Formula	Space group	Method	Remark	Formation energy referenced to the P4/mmm phases of SrCaO<sub>2</sub> and BaSrO<sub>2</sub> [meV per atom]
BaSr<sub>3</sub>Ca<sub>2</sub>O<sub>6</sub>	#12	rigid-ion Morse (force field)	doubtful: the cell and its end members may not have kept one structure	-1.262
Ba2Sr3CaO6	C2/m	rigid-ion Morse (force field)	doubtful: the cell and its end members may not have kept one structure	-1.299